Computed values

beta-manganese monoboride
functional: DFT-r2SCAN
energy required to separate the solid into free neutral atoms: 5.16 eV/atom